Calculated properties

[r²SCAN+rVV10//rev-vdW-DF2] the reaction Si3H8* → SiH3SiHSiH3* + H* on Si-terminated NbSi2(10-12) precovered with 5.2 I per nm², 1.53 nm² cell (remark: the same calculation in rev-vdW-DF2 missed its lab check on clean surfaces' barriers; an adsorbed state may be short-lived; the layer rearranges into a higher form than its reference, and a lower one may exist): activation barrier from the adsorbed reactant = 0.39 eV
[transition-state theory on HSE06-D3(BJ)//r²SCAN+rVV10] monoclinic ZrO2(001) bearing 7.5 bridging OH per nm² (hydroxylated), reaction O-Zr(C5H5)(NMe2)2* + H2O → O-Zr(C5H5)(NMe2)(OH)* + HNMe2 (co-reactant's ligand exchange; following O-H* + ZrCp(NMe2)3 → O-Zr(C5H5)(NMe2)2* + HNMe2; the grafted Zr is bonded to two O and one OH of the surface), cell area 1.07 nm² (remark: r2SCAN+rVV10 missed its lab check on barriers; a higher saddle may lie on the way; the barrier may be largely the molecule's release from another site): log10 of the rate of crossing the barrier in s⁻¹ (from the gas at 1 Torr, per free site, 100 °C) = 0.9, log10 of the rate of crossing the barrier in s⁻¹ (from the gas at 1 Torr, per free site, 200 °C) = 1.1, log10 of the rate of crossing the barrier in s⁻¹ (from the gas at 1 Torr, per free site, 300 °C) = 1.3, log10 of the rate of crossing the barrier in s⁻¹ (from the gas at 1 Torr, per free site, 400 °C) = 1.4, log10 of the rate constant of crossing the barrier in s⁻¹ (from the adsorbed state, 100 °C) = 1.6, log10 of the rate constant of crossing the barrier in s⁻¹ (from the adsorbed state, 200 °C) = 3.9
[DD-RSH-CAM] MgAl2O4 spinel (Fd-3m), Ti on Mg's site (remark: a further charge may be stable; this method missed its lab check): highest stable charge = 2 e, lowest stable charge = 0.00 e
[rev-vdW-DF2] SiH2Cl2 on Si-precovered (13.4 nm⁻²) Ni-terminated δ-Ni2Si(100), b<a<c, supercell area of 1.05 nm² (remark: this method missed its lab check on clean surfaces; it may split as it lands; it binds differently on the clean surface): change in adsorption energy from the clean surface (positive if weaker) = 1.41 eV
[HSE06 hybrid DFT] hexagonal GaN, F–Zn defect pair (F_i–Zn_Ga), energetically preferred configuration in each charge state (remark: the pair may not be bound; not checked against measurements): transition level above the valence band top at a hydrostatic volume change of -1.5% (-1/-2) = 1.437 eV, transition level above the valence band top at a hydrostatic volume change of +1.5% (-1/-2) = 1.466 eV, transition level above the valence band top at -2% biaxial strain in the (001) plane (-1/-2) = 1.496 eV, transition level above the valence band top at -1% strain under uniaxial stress along [100] in the most favourable orientation (-1/-2) = 1.422 eV, transition level above the valence band top at +1% strain under uniaxial stress along [100] in the most favourable orientation (-1/-2) = 1.408 eV
[r²SCAN+rVV10//rev-vdW-DF2] SiH3N(CH3)2 on EtCp-precovered (1.9 nm⁻²) Ni/Si-terminated NiSi(111), supercell area of 1.54 nm² (remark: the same calculation in rev-vdW-DF2 missed its lab check on clean surfaces): adsorption energy (negative if bound) = -0.89 eV
[r2SCAN meta-GGA] 4H-SiC, defect pair of vanadium on the Si site and Ga on the Si site, 4H, charge 0, sites Si[4 C, 1.89–1.90 Å] and Si[4 C, 1.88–1.89 Å]: Bader charge of C (one atom 1.2 Å from the defect's centre) = -2.09 e, Bader charge of C (mean over 2 atoms 2.5 Å from the defect's centre, the lower in value of 2 sorts there) = -2.55 e, Bader charge of C (mean over 2 atoms 2.5 Å from the defect's centre, the higher in value of 2 sorts there) = -2.40 e, Bader charge of Si (mean over 2 atoms 2.7 Å from the defect's centre) = 2.78 e, Bader charge of C (one atom 3.3 Å from the defect's centre) = -2.40 e, Bader charge of C (one atom 3.4 Å from the defect's centre) = -2.53 e
[r²SCAN on HSE06 geometries] rutile TiO2 (P42/mnm, no. 136), Tc on the Ti site, charge -2, spin 3/2, about Cs symmetry, nucleus: O with 2 Ti at 1.86 to 1.94 Å and 1 Tc at 2.05 Å, 2.05 Å from the atom with the most spin, mean of 2 alike (remark: this charge is never the stable one; in a test radical the isotropic part was over 25% off the all-electron value): isotropic ¹⁷O hyperfine coupling a = -2.25 MHz, axial ¹⁷O hyperfine coupling b (A∥ = a + 2b) = -1.66 MHz
[r2SCAN meta-GGA] RuO2 (P42/mnm), interstitial S, most stable site, S next to 3 O, host Ru displaced off the lattice sites (remark: run without spin, though r2SCAN would give the crystal moments): Bader charge of S = 2.72 e, Bader volume of S = 6.0 Å³
[r2SCAN meta-GGA] heavily doped InP (F-43m) with 1.56% substitution of In by Ca ([Ca] = 3.1×10²⁰ cm⁻³), ordered doping with neutral centers, lattice parameters constrained to undoped r2SCAN+rVV10 values, excluding spin-orbit coupling (remark: the same calculation in HSE06 missed its lab check): rise of the absorption edge (undoped host with as many holes in rigid bands) = 0.214 eV, optical effective mass (undoped host with as many holes in rigid bands) = 0.496 m_e, unscreened plasma energy (undoped host with as many holes in rigid bands) = 0.923 eV
[r²SCAN with HSE06 band edges] cubic La2O3, interstitial F atom, under the most favourable growth conditions for the dopant, Δμ_F = -3.83 eV relative to the elemental phase (remark: a lower state may be missing; not checked against measurements): formation energy with Fermi level at valence band top (charge -1) = 2.08 eV, formation energy with Fermi level in mid gap = -0.38 eV
[HISS] O_i point defect near the interface of a-HfO2 on a-In3GaZn2O8, a-HfO2, 1.0 Å from interface 1, neighbours 2 Hf + 1 O + 1 Zn at q = +2, 1 Hf + 1 In + 1 Zn at q = -2 (remark: one site in one model; the same calculation in HSE06 missed its lab check): transition level above valence band of amorphous In3GaZn2O8 (+1/0) = 1.57 eV, transition level above valence band of amorphous In3GaZn2O8 (0/-2) = 2.11 eV
[ωB97M-V/SMD//B3LYP-D4] Si–O scission (cluster: Si(CH3)2(OH)-OSiH3, model for: low-k SiCOH, etchant: aq. HF with H3O⁺), 3 additional explicit water molecules, 1 M preassociated etchant, direct pathway without adduct formation (remark: this method missed its lab check): gas-phase electronic part of the Gibbs energy barrier at 25 °C = -22.3 kJ/mol, continuum solvation part of the Gibbs energy barrier at 25 °C = 51.8 kJ/mol, zero-point part of the Gibbs energy barrier at 25 °C = 2.5 kJ/mol, thermal enthalpy part of the Gibbs energy barrier at 25 °C = 3.7 kJ/mol, entropic (-TΔS) part of the Gibbs energy barrier at 25 °C = 45.8 kJ/mol
[DFT (PBEsol)] Ti diffusion along the coincidence interface of Ru(0001) with Al-terminated α-Al2O3(0001), matched at 3:1 surface cells, rotated by 30°, Al2O3 strained by -1.6% and -1.6% (remark: the same calculation in r2SCAN missed its lab check; an idealized interface; the cell's two interfaces act on each other across the thin layer): segregation energy from its most stable site in bulk Ru (negative if bound) = -1.30 eV
[r2SCAN meta-GGA] sapphire (Al2O3), Ga–Cl defect pair (Ga_Al–Cl_O), q = -1: Bader charge of O (one atom 2.1 Å from the defect's centre) = -1.64 e, Bader charge of O (one atom 2.2 Å from the defect's centre) = -1.64 e, Bader charge of O (mean over 2 atoms 2.4 Å from the defect's centre) = -1.65 e, Bader charge of Al (one atom 2.4 Å from the defect's centre) = 2.50 e, Bader charge of Al (one atom 2.6 Å from the defect's centre) = 2.51 e, Bader charge of O (one atom 2.7 Å from the defect's centre) = -1.68 e
[rev-vdW-DF2] *Ir(CH2CHCH2)3 → *Ir(CH2CHCH2)2(CH2CCH2) + *H on CH2CHCH2*-precovered Ir(111), 3.1 CH2CHCH2* nm⁻², supercell area of 1.61 nm² (remark: this method missed its lab check on clean surfaces' barriers; it binds differently on the clean surface): energy of the transition state less that on the clean surface, both relative to the gas = 0.78 eV
[r2SCAN meta-GGA] amorphous In-Ga-Zn oxide (In:Ga:Zn = 1:1:4), O atom (bonded to 2 In and 2 Zn; 3.31 Å from the defect) at an O vacancy (charge 0; the missing O was bonded to 1 In and 2 Zn; nearest metals Zn at 1.6 Å, Zn at 1.7 Å, In at 1.8 Å, Zn at 2.8 Å and In at 3.0 Å) (remark: not checked against measurements; a learned potential made the glass; with the core hole its sign may differ): initial-state O 1s binding-energy shift (relative to its element's mean in the defect-free film) = 0.41 eV, initial-state O 1s binding-energy shift (relative to the same atom without the defect) = -0.03 eV
[HSE06 ΔSCF on r²SCAN+rVV10 geometries] pristine am-HfO2 surface, surface Hf atom (bonded to 5 O, and to O of the adsorbate; 1.9 Å below the adsorbate-free surface's top heavy atom) beside reacted MeOH (split into CH3O (on Hf) and H (on O)), areal coverage of 0.84 per square nanometer (remark: its lab check passed, but had no case like this; one small patch, and a learned potential made the glass; other products may be lower; less sure for a transition metal in a compound): core-level Hf 4f7/2 binding-energy shift (relative to the substrate's own line) = -0.43 eV
[r2SCAN meta-GGA] Mo (Im-3m, no. 229), (100) cleavage through a layer of substitutional Pd on Mo sites, Pd areal density 2.52 nm⁻², i.e. 1 per 4 in-plane primitive cells, uncharged cell, interlayer spacing 1.58 Å at the cut (remark: r2SCAN probably overstates the clean faces' magnetism): rigid separation energy (rigidly separated, far apart) = 6.560 J/m²
[rev-vdW-DF2 on r²SCAN+rVV10 geometries] amorphous ZrSiO4, one N2 molecule, at one cell's lowest site, centred 2.44 Å from the nearest atom of the undisturbed glass, closest contact N to O 2.52 Å (remark: not checked against measurements; a learned potential made the glass; bonds of the glass change): solution energy (from the free gas, negative if bound) = 0.41 eV
[DFT (PBEsol)] hydroxylated α-cristobalite SiO2(101) (single silanols, 4.9 OH/nm²), band of the Si-O stretch of OH bonded to Si (one mode per cell) at the reacting site after the step La-O-H* + Hf(NMe2)4 → La-O-Hf(NMe2)3* + HNMe2 (earlier: LaCp3 binds at O-H and loses Cp as CpH, then H2O replaces the grafted group's Cp with OH, releasing CpH (twice)), 1.6 nm² surface cell (remark: not checked against measurements; another conformer than in r2SCAN+rVV10; other bonds also changed, which the equation doesn't show; the product may have lower forms; rough, from few k-points): infrared intensity (per cell, summed over both in-plane directions) = 38 km/mol
[HISS] C_i point defect near the interface of a-Al2O3 on a-InGaZn4O7, 0.1 Å into the amorphous Al2O3 from interface 2, bonded to 2 O + 1 Zn at charge +3, bonded to 1 Ga + 1 O + 1 Zn at charge 0 (remark: one site in one model; one charge is only metastable; includes a wider rearrangement of the stack; the same calculation in HSE06 missed its lab check): transition level above valence band of amorphous InGaZn4O7 (+1/0) = 3.45 eV
[r2SCAN meta-GGA] H_i point defect near the interface of a-Y2O3 on a-SiO2, distance to interface 1 = 1.3 Å, in a-SiO2, CN(O) = 1 at q = +1, CN(Si) = 1 at q = -1, E_F - E_VBM(a-Y2O3) = 0, μ referenced to H2 molecules (remark: one site in one model; not checked against measurements): formation energy (charge +1) = -2.28 eV, formation energy (charge 0) = 2.37 eV
[r2SCAN meta-GGA] InAs (F-43m, no. 216), fully relaxed (001)[110] shear deformation: lowest phonon frequency (over a small supercell's wavevectors without the translations, negative if imaginary, at 28% shear strain) = 0.61 THz